formula	system	functional	remark	¹⁷O C_Q [MHz]
low-density a-InGaZnO$_4$ (ρ = 5.24 g/cm³)	O atom (bonded to 1 In and 2 Ga; 3.58 Å from the defect) at an O vacancy (charge 0; the missing O was bonded to 2 In and 1 Zn; nearest metals In at 1.6 Å, In at 1.7 Å, Zn at 2.2 Å, Ga at 3.2 Å and Zn at 3.3 Å)	LAK on r2SCAN geometries	such values missed their lab check; a learned potential made the glass	3.50